r2SCAN predicts that La2YNi2B2N3 (No. 139) has an electrons per atom (filled shells, La 5d) of 1.7, a band centre from the Fermi level (filled shells, La 5d) of -3.40 eV, an electrons per atom (filled shells, La 4f) of 0.2, a band centre from the Fermi level (filled shells, La 4f) of -2.78 eV, an electrons per atom (filled shells, Y 4d) of 1.4 and a band centre from the Fermi level (filled shells, Y 4d) of -3.00 eV.

r²SCAN+rVV10 gives Sr6PS4 (No. 63) a nearest neighbours (Sr–S) of 2.95 Å and a nearest neighbours (Sr–P) of 3.08 Å.

r²SCAN shifted to the HSE06 gap predicts that chalcopyrite CaGeN2 has an onset of direct absorption at 1 per μm of 4.10 eV, a calculated onset above band gap of 0.07 eV, an onset of direct absorption at 10 per μm of 5.31 eV, a direct absorption at 589 nm of 0.00 per μm and an efficiency of an ideal solar cell 0.5 μm thick by direct absorption of 0.0 %.

r2SCAN predicts that CaZr4N5 (Immm) has a resistivity times mean free path along worst axis of 18.7 ×10⁻¹⁶ Ω m².

r²SCAN+rVV10 gives C12H12N10O10S2Zn (No. 2) an elastic constant (C45) of -1.6 GPa, an elastic constant (C46) of -2.6 GPa and an elastic constant (C56) of -1.2 GPa.

r2SCAN gives Ca2Cu5Au12 intermetallic (No. 166) a field gradient Vzz (Ca) of 2.05 ×10²¹ V/m², a field gradient's asymmetry (Ca) of 0.00, a quadrupole coupling size (Ca) of 2.02 MHz and a highest NQR line (Ca) of 0.433 MHz.

r2SCAN predicts that calcium tantalum oxide (Ca3TaO6) (No. 12) has a volume of 13.7 Å³/atom.

r2SCAN gives cobalt silicide (Co3Si) (No. 225) a colour CIELAB (L*) of 82, a colour CIELAB (a*) of -16, a colour CIELAB (b*) of 9 and a colour CIELAB (C*) of 18.

r²SCAN+U gives LiCaNiF6 (P-31c) a field gradient Vzz (F) of 9.07 ×10²¹ V/m² and a field gradient's asymmetry (F) of 0.29.

r2SCAN gives Y8Pd2Au intermetallic (No. 12) (remark: metallic, and in good metals electrons carry most of the heat) a bulk over shear modulus of 3.00, a longitudinal sound speed of 3.62 km/s, a transverse sound speed of 1.74 km/s, a mean sound speed of 1.95 km/s, a Debye temperature of 193 K and a minimum lattice thermal conductivity of 0.44 W/(m K).

r2SCAN gives CuNi3Se6 (R3) a plasma frequency of 3.15 eV, a rms Fermi velocity of 3.68 ×10⁵ m/s, a resistivity times mean free path of 19.7 ×10⁻¹⁶ Ω m², a lowest plasma frequency of 2.97 eV, a highest plasma frequency of 3.23 eV and a resistivity times mean free path along best axis of 18.6 ×10⁻¹⁶ Ω m².

r²SCAN+U predicts that Han blue (No. 130) has a field gradient Vzz (Ba) of -3.26 ×10²¹ V/m², a field gradient's asymmetry (Ba) of 0.00, a quadrupole coupling size (Ba) of 18.6 MHz, a highest NQR line (Ba) of 9.31 MHz, a field gradient Vzz (Cu) of -7.99 ×10²¹ V/m² and a field gradient's asymmetry (Cu) of 0.00.

r2SCAN gives magnesium iridium silicide (MgIr6Si4) (No. 187) a states at the Fermi level per eV per atom of its element (Ir 5d) of 0.35 and a states at the Fermi level per eV per atom of its element (Si 3p) of 0.12.

r2SCAN predicts that Hf4Co3Ru intermetallic (No. 139) has a states at the Fermi level of 0.43 per eV per atom.

r2SCAN gives LiTl2SbO6 (No. 146) a volume of 12.5 Å³/atom.

r²SCAN+U gives cobalt borate phosphate (No. 8) a shear modulus of 46.0 GPa, a Young's modulus of 121 GPa, a Poisson ratio of 0.31, a density of 4.14 g/cm³, a hydrostatic bulk modulus of 108 GPa and a universal anisotropy index of 0.34.

r2SCAN gives AuGeP2 (No. 122) a mean Bader basin volume (Au) of 24.0 Å³, a mean Bader basin volume (Ge) of 17.1 Å³ and a mean Bader basin volume (P) of 20.9 Å³.

r2SCAN gives Sc3NiIr (Pmmn) a mean Bader basin volume (Sc) of 12.1 Å³, a mean Bader basin volume (Ni) of 24.2 Å³ and a mean Bader basin volume (Ir) of 31.6 Å³.

r²SCAN+U gives copper magnesium manganese oxide (CuMg14MnO16) (No. 47) an elastic constant (C44) of 141 GPa, an elastic constant (C55) of 141 GPa and an elastic constant (C66) of 146 GPa.

r2SCAN predicts that Dy4Ni10Ga21 (C2/m) has a volume of 15.0 Å³/atom.

r²SCAN + SOC predicts that C10H7BF2 (No. 14) has a valence spin splitting of 0.00 meV, a valence spin splitting coefficient α of 0.00 eV Å, a conduction spin splitting of 0.00 meV and a conduction spin splitting coefficient α of 0.00 eV Å.

r²SCAN+U gives iron aluminum oxide (Fe2AlO4) (No. 119) a mean Bader basin volume (Fe) of 8.0 Å³, a mean Bader basin volume (Al) of 3.7 Å³ and a mean Bader basin volume (O) of 12.9 Å³.

HSE06 predicts that Fr2KPbF6 (Fm-3m) has a sizes of the largest moments within atomic spheres (Pb) of 0.19 μB and a sizes of the largest moments within atomic spheres (F) of 0.10 μB.

r2SCAN predicts that ZrNi2Au (I-4m2) has a plasma frequency of 4.20 eV, a rms Fermi velocity of 5.77 ×10⁵ m/s, a resistivity times mean free path of 16.7 ×10⁻¹⁶ Ω m², a lowest plasma frequency of 3.36 eV, a highest plasma frequency of 4.56 eV and a resistivity times mean free path along best axis of 14.0 ×10⁻¹⁶ Ω m².